Calculated properties

## α-AlF$_3$(01$\bar{1}$2) decorated with a single added AlF$_3$ unit, ligand transfer F* + GeCl4 → Cl* + GeFCl3, which hands Cl to the added Al atom (originally bonded to 5 F), 1.92 nm² slab cell
rev-vdW-DF2//r2SCAN+rVV10 results
remark: r2SCAN+rVV10 missed its lab check on barriers; a higher saddle may lie on the way; a lower path may exist; the barrier may be largely the molecule's release from another site; the product has a lower form
E$_a$,overall (largest rise from any state to a later one, incl. desorption): 1.21 eV

## H transfer from adsorbed CH$_3$CH$_2$CH$_2$C to the Ni/Si-terminated NiSi(010) surface (unit cell with b < a < c) to give CH$_3$CH$_2$CHC* and H*
harmonic transition-state theory on RPBE//rev-vdW-DF2 results
log₁₀ of the forward rate constant k$_f$ (s⁻¹) at 200 °C: 6.7
log₁₀ of the forward rate constant k$_f$ (s⁻¹) at 300 °C: 7.7
log₁₀ of the forward rate constant k$_f$ (s⁻¹) at 400 °C: 8.5
base-10 logarithm of the per-site reverse rate constant in s⁻¹ at 300 °C and unit coverages: 6.5

## elementary step Mo(cyclo[CCHCHCHCH])(CO)2(NO)(ads) → Mo(CO)2(NO)(ads) + cyclo[CCHCHCHCH](ads) on the Mo(321) surface
harmonic transition-state theory on r2SCAN+rVV10//rev-vdW-DF2 results
remark: the same calculation in rev-vdW-DF2 missed its lab check on barriers
base-10 logarithm of the per-site reverse rate constant in s⁻¹ at 300 °C and unit coverages: -4.4

## MoO$_2$Br$_2$ adsorbed on Si-terminated Mo$_3$Si(110) with 17.7 × 10¹⁴ atoms/cm² of predeposited Si, slab cell with a surface area of 1.35 nm²
RPBE//rev-vdW-DF2 results
remark: the same calculation in rev-vdW-DF2 missed its lab check on clean surfaces; the surface itself rearranges; an adsorbed state may be short-lived; the search may have missed a lower arrangement of the layer
binding energy to the surface (negative if bound): -0.73 eV

## AlHI$_2$ adsorbed on the Al-terminated Ni$_2$Al$_3$(10$\bar{1}$1) surface
detailed balance with unit sticking on rev-vdW-DF2 results
remark: this method missed its lab check on binding energies
log10 of the rate constant for desorption in s⁻¹ at 200 °C: -11.0
log10 of the rate constant for desorption in s⁻¹ at 300 °C: -6.1
log10 of the rate constant for desorption in s⁻¹ at 400 °C: -2.8

## reaction Ru(cymene)(chd)* → Ru(cyclo[C(CH(CH$_2$)(CH$_3$))CHCHC(CH$_3$)CHCH])(chd)* + H* on Ru(10$\bar{1}$5) precovered with 5.9 NH per nm², 1.69 nm² cell, chd: 1,3-cyclohexadiene, cymene: p-cymene
harmonic transition-state theory on RPBE//rev-vdW-DF2 results
remark: the layer rearranges into a higher form than its reference, and a lower one may exist; the search may have missed a lower arrangement of the layer; a lower path, on which other bonds change too, may exist; may be too fast, as any rise to the separated fragments isn't counted
decadic logarithm of the reactive sticking coefficient at 300 °C in the absence of blocking by the layer: -32.4

## elementary step H$_2$O* → OH* + H* on CH$_2$CHCH$_2$-covered Rh(211) with 2.8 preadsorbed CH$_2$CHCH$_2$ per nm², slab cell with a surface area of 1.07 nm²
optB88-vdW//rev-vdW-DF2 results
remark: the same calculation in rev-vdW-DF2 missed its lab check on clean surfaces' barriers; any barrier to entering the layer is left out
transition-state level on the energy profile, with the gas-phase reactant as zero: 0.25 eV

## a 6-atom Mn cluster on Ir(111), unreacted with the surface
r2SCAN+rVV10 results
remark: this method missed its lab check; the heaped form may be barely stable, or a saddle
energy of the heaped or upright form relative to the flat-lying form: 1.56 eV

## Si$_2$N$_2$O on (001)-oriented Si, N atom (bonded to 3 Si at 1.69 to 1.83 Å; 3.5 Å from the defect's centre; 0.3 Å into the Si from the interface) at an N vacancy (charge +1; 3.2 Å into the amorphous Si2N2O from the interface) in a stack
HSE06 ΔSCF results
remark: atoms' shifts narrowly missed their lab check; one small model of the interface; includes this model's interface dipole
ΔE$_B$(N 1s) referenced to the average line position inside the a-Si$_2$N$_2$O layer without the defect: 0.67 eV

## amorphous gallium zinc oxide with an atomic Ga:Zn ratio of 1:2, hydroxyl's O at interstitial H (charge -1; with two electrons trapped on metals)
r2SCAN meta-GGA results
remark: such values missed their lab check; a learned potential made the glass; some sites may ionize in a larger cell; some sites aren't minima in HSE06; most sites include a lasting rearrangement of the glass; most sites are probably less stable than at charge +1
mean absolute ¹⁷O NQCC (C_Q) for the 10 sites with a first coordination shell of 1 Ga and 2 Zn: 4.92 MHz
mean absolute value of C_Q(O-17) over the 6 sites bonded to 2 Zn: 6.41 MHz
mean absolute value of C_Q(O-17) over the 8 sites bonded to 3 Zn: 5.54 MHz

## interstitial H in amorphous In2O3 (in cells of 150 atoms), sample-averaged
HSE06 + transition-state theory with r2SCAN prefactors results
remark: a learned potential made the glass; the activation energy is too high, to judge by measurements on In-Ga-Zn oxides
log10 of the defect diffusion coefficient in cm²/s at 100 °C, with the Fermi level at the CBM and trapping at charge -1: -18.5
log10 of the defect diffusion coefficient in cm²/s at 200 °C, with the Fermi level at the CBM and trapping at charge -1: -14.8
log10 of the defect diffusion coefficient in cm²/s at 300 °C, with the Fermi level at the CBM and trapping at charge -1: -12.5
log10 of the defect diffusion coefficient in cm²/s at 400 °C, with the Fermi level at the CBM and trapping at charge -1: -10.8

## AlN, Al-site Zn ($\mathrm{Zn_{Al}}$), charge +1, spin 1, about Cs symmetry, nucleus: Al with 4 N at 1.87 to 1.91 Å, 1.91 Å from the atom with the most spin, mean of 3 alike
HSE06 hybrid DFT results
remark: the isotropic part lacks core polarization
smallest-magnitude principal value of the ²⁷Al hyperfine tensor: -10.4 MHz
²⁷Al principal hyperfine constant A$_{ii}$ (middle in magnitude): -12.1 MHz
principal ²⁷Al hyperfine coupling of largest magnitude: -12.2 MHz

## interstitial O atom close to the interface between SiO$_2$ and 4H-SiC(11$\bar{2}$0), depth of 0.6 Å in amorphous SiO$_2$ from interface 1, 2 Si neighbor(s) in charge state +2, 2 Si neighbor(s) in charge state -2
HISS results
remark: one site in one model; shallow levels aren't counted; its rebonding leaves an atom further out short of a bond; the defect moves or rebonds away from this site; its depth differs with its charge
trap charge state in equilibrium with E$_F$ at E$_v$ of 4H-SiC: 2 e
lowest-formation-energy charge state at the 4H-SiC conduction band minimum: -2 e

## GaAs, vacancy–Sn complex ($\mathrm{Vac_{Ga}}$–$\mathrm{Sn_{Ga}}$), charge -1, spin 1/2, about C1 symmetry, nucleus: As with 3 Ga at 2.45 to 2.46 Å, with the most spin
DD-PBE0 on HSE06 geometries results
remark: probably depends on the cell's size; sensitive to the k-mesh
net unpaired spin inside the atomic Voronoi polyhedron: 0.362 electrons

## gaseous Co(EtCp)F, name: (ethylcyclopentadienyl)fluorocobalt
G0W0@ωB97X-D3(BJ)//ωB97X-D3(BJ) results
remark: not checked against measurements
electron binding energy of occupied level 1, numbered downward from the highest with degenerate levels taken together: 8.5 eV
electron binding energy of occupied level 2, numbered downward from the highest with degenerate levels taken together: 8.7 eV
electron binding energy of occupied level 3, numbered downward from the highest with degenerate levels taken together: 9.2 eV
electron binding energy of occupied level 4, numbered downward from the highest with degenerate levels taken together: 9.3 eV
electron binding energy of occupied level 5, numbered downward from the highest with degenerate levels taken together: 9.6 eV
electron binding energy of occupied level 6, numbered downward from the highest with degenerate levels taken together: 10.4 eV

## polar orthorhombic (Pca21) HfO2 with Mg on 6.25% of the cation sites and compensating vacancies on 3.12% of the O sites, (111) film at -2% biaxial strain, one quasi-random Hf30Mg2O62 cell, uniform polarization reversal with the polar and spacer layers swapping roles
HSE06 on r2SCAN+rVV10 geometries results
remark: not checked against measurements
energy barrier to polarisation reversal, ΔE$_b$: 52.2 meV per formula unit

## amorphous In-Ga oxide (In:Ga = 1:2), O atom (bonded to 2 In and 1 Ga; 3.38 Å from the defect) at interstitial H (charge +1; as a hydroxyl; nearest metals Ga at 2.5 Å, In at 2.6 Å, Ga at 2.6 Å, In at 2.7 Å and In at 2.9 Å)
HSE06 on r2SCAN geometries results
remark: such values missed their lab check; a learned potential made the glass
oxygen-17 quadrupolar coupling C_Q: 4.64 MHz

## a-InGaZnO$_4$ (cooling rate 3 K/ps), In atom (bonded to 6 O; 3.93 Å from the defect) at an O vacancy (charge +2; the missing O was bonded to 2 Ga and 2 Zn; nearest metals Ga at 2.1 Å, Zn at 2.2 Å, Zn at 2.3 Å, Ga at 2.4 Å and In at 3.4 Å)
HSE06 on r2SCAN geometries results
remark: such values missed their lab check, which had only other elements; a learned potential made the glass
¹¹⁵In nuclear quadrupole coupling constant (C_Q): -158 MHz

## monolayer TaOClI of NbOI$_2$ type, Cl-top and I-bottom, with no polar displacement, on the polar form's lattice
DFT (PBEsol) results
remark: not checked against measurements; it has no polar well
E − E$_{polar}$: 0.0 meV per 8-atom cell

## ferroelectric orthorhombic HfO$_2$, Si–La complex ($\mathrm{Si_{Hf}}$–$\mathrm{La_{Hf}}$), charge 0, spin 1/2, about C1 symmetry, nucleus: O with 1 O at 2.09 Å and 3 Hf at 2.14 to 2.23 Å, with the most spin
HSE06 hybrid DFT results
remark: a lower, rearranged state exists; the electron may be partly the host's own
net p-electron spin within the atom's projector augmented-wave sphere: 0.536 electrons

## bare Re(0001) surface, ordered monolayer of the carboxylic acid C7H6O2 (R-COOH → RCOO* + ½ H2, R = phenyl), 4.36 molecules per square nanometre, with 2 in the computational cell
BEEF-vdW on rev-vdW-DF2 geometries results
remark: not checked against measurements
substrate workfunction (WF) before SAM deposition: 5.23 eV

## the aqueous half-reaction [WOF4(H2O)] + e⁻ ⇌ [WOF4(H2O)]⁻
r2SCAN-D4/SMD//B3LYP-D4 with no outer waters and a literature proton hydration energy results
remark: the same calculation in ωB97M-V/SMD missed its lab check; the method's mean absolute error on like measurements is 0.26 V
E°_red (vs. SHE): -0.40 V

## gaseous TeO2Cl2, name: dichlorodioxotellurium
binary-encounter-Bethe (BEB) theory on G0W0 levels//ωB97X-D3(BJ) results
remark: not checked against measurements
total electron-impact ionization cross section at 12 eV: 0.00140 Å²
total electron-impact ionization cross section at 15 eV: 1.08 Å²
total electron-impact ionization cross section at 20 eV: 4.02 Å²
total electron-impact ionization cross section at 30 eV: 8.27 Å²
total electron-impact ionization cross section at 50 eV: 12.1 Å²
total electron-impact ionization cross section at 70 eV: 13.0 Å²

## GaP, Zn–O complex ($\mathrm{Zn_{Ga}}$–$\mathrm{O_{P}}$), charge -1, spin 1/2, about Cs symmetry, nucleus: Zn with 1 O at 2.12 Å and 3 P at 2.38 to 2.40 Å, part of the defect, 3.61 Å from the atom with the most spin
HSE06 hybrid DFT results
remark: this charge is never the stable one
quadrupole coupling constant of ⁶⁷Zn: 10.0 MHz
η: 0.64
net unpaired spin inside the atomic Voronoi polyhedron: 0.021 electrons
l = 0 projected spin population in the atom's PAW sphere: 0.001 electrons
net p-electron spin within the atom's projector augmented-wave sphere: 0.005 electrons